DFT results

gaseous W(CO)4(OH2)⁺, doublet, cation of: aquatetracarbonyltungsten
functional: ωB97X-D3(BJ)
Hirshfeld spin pop. per CO ligand (max): 0.17
Hirshfeld spin population on the aqua ligand: 0.01

gaseous Mo(CO)3(PMe3)⁻, doublet, anion of: tricarbonyl(trimethylphosphine)molybdenum
functional: ωB97X-D3(BJ)
Hirshfeld spin pop. per CO ligand (max): 0.22
Hirshfeld-integrated spin density ρs on the PMe3 group: 0.17

gaseous Rh(CO)2(NO)⁺, doublet, cation of: dicarbonyl(nitrosyl)rhodium
functional: ωB97X-D3(BJ)
Hirshfeld spin pop. per CO ligand (max): 0.04
Hirshfeld spin population on the nitrosyl ligand: 0.79

gaseous Mo(CO)4(OH2)⁺, doublet, cation of: aquatetracarbonylmolybdenum
functional: ωB97X-D3(BJ)
Hirshfeld spin pop. per CO ligand (max): 0.15
Hirshfeld spin population on the aqua ligand: 0.02

gaseous W(CO)5(OH2)⁺, doublet, cation of: aquapentacarbonyltungsten
functional: ωB97X-D3(BJ)
Hirshfeld spin pop. per CO ligand (max): 0.15
Hirshfeld spin population on the aqua ligand: 0.04

gaseous Ru(CO)3(tBu-dad)⁻, doublet, anion of: tricarbonyl(1,4-di-tert-butyl-1,4-diazabutadiene)ruthenium
functional: ωB97X-D3(BJ)
Hirshfeld spin pop. per CO ligand (max): 0.04
Hirshfeld spin population on the 1,4-di-tert-butyl-1,4-diazabutadiene ligand: 0.89

gaseous Fe(CO)4(PH3)⁺, doublet, cation of: tetracarbonyl(phosphine)iron
functional: ωB97X-D3(BJ)
Hirshfeld spin pop. per CO ligand (max): 0.03
spin population on the PH3 fragment from Hirshfeld analysis: 0.02

gaseous Mo(CO)5(PH3)⁺, doublet, cation of: pentacarbonyl(phosphine)molybdenum
functional: ωB97X-D3(BJ)
Hirshfeld spin pop. per CO ligand (max): 0.09
spin population on the PH3 fragment from Hirshfeld analysis: 0.05

gaseous Ni(CO)2(PMe3)⁺, doublet, cation of: dicarbonyl(trimethylphosphine)nickel
functional: ωB97X-D3(BJ)
Hirshfeld spin pop. per CO ligand (max): 0.03
Hirshfeld-integrated spin density ρs on the PMe3 group: 0.04

gaseous Mo(CO)3(CNMe)⁺, doublet, cation of: tricarbonyl(methyl isocyanide)molybdenum
functional: ωB97X-D3(BJ)
Hirshfeld spin pop. per CO ligand (max): 0.08
Hirshfeld spin population on the methyl isocyanide ligand: 0.05

gaseous Mo(CO)4(PH3)⁺, doublet, cation of: tetracarbonyl(phosphine)molybdenum
functional: ωB97X-D3(BJ)
Hirshfeld spin pop. per CO ligand (max): 0.11
spin population on the PH3 fragment from Hirshfeld analysis: 0.04

gaseous Fe(CO)3(OH2), name: aquatricarbonyliron
functional: ωB97X-D3(BJ)
Hirshfeld spin pop. per CO ligand (max): 0.00
Hirshfeld spin population on the aqua ligand: 0.05

gaseous Ru(CO)3(thf)⁺, doublet, cation of: tricarbonyl(tetrahydrofuran)ruthenium
functional: ωB97X-D3(BJ)
Hirshfeld spin pop. per CO ligand (max): 0.01
Hirshfeld spin population on the tetrahydrofuran ligand: 0.01

gaseous W(CO)2(NH3)⁺, quartet, cation of: amminedicarbonyltungsten
functional: ωB97X-D3(BJ)
Hirshfeld spin pop. per CO ligand (max): 0.20
NH3 Hirshfeld spin population: 0.05